Simulation summary

one Ar atom on free-standing monolayer 1H-MoS2 with two neighbouring S vacancies in the upper face, in its physisorption well on the upper side; r2SCAN+rVV10; M$_{tot}$ (spin): 0.00 Bohr magnetons
gas-phase dissociation Mo(NtBu)(NMe2)2⁻ → Mo(NtBu)(NMe2)⁻ + NMe2; ωB97M-V//ωB97X-D3(BJ) (remark: not checked against measurements); fragmentation energy at 0 K: 2.88 eV
interstitial O in amorphous In-Ga-Zn oxide (In:Ga:Zn = 1:4:1), at a site where it rests at charge 0 as a peroxide ion, with O bonded to Zn at 1.96 Å, Ga at 2.08 Å, and O bonded to Ga at 1.88 Å, Zn at 2.08 Å; DD-PBE0 (remark: a learned potential made the glass; not checked against measurements, and a related check on crystals missed; a single hole may be bound too weakly; one site in one model); effective two-electron correlation energy (U_eff): -0.62 eV
Y_Hf–V_O pair at the 180° domain wall lying in the (100) plane of the polar o-phase (Pca2₁) of HfO$_{2}$, unreversed tetragonal mode, in-register polar layers, q = +1, pair at nonpolar parent positions (0.5, 0, 0.5) and (0.25, -0.25, 0.75), O site (CN = 3), A$_{DW}$ = 51 Å² per pair; r2SCAN on r2SCAN+rVV10 geometries (remark: not checked against measurements; uncorrected for its images' field, which can attract the wall); magnitude of ΔE between the domains on either side of the wall: 0.119 eV